First-principles data

* Sc5HfN4 in C2/m, No. 12, (100) face: PBEsol surface energy 1.24 J/m2